Calculated properties

Calculations on Zr7ZnP8 (Fm-3m) with r²SCAN, from the optical spectrum yield a plasma frequency of the conduction electrons of 4.66 eV. With r²SCAN, from the optical spectrum, we obtain for Ta2B (I4/mcm) a plasma frequency of the conduction electrons of 4.66 eV.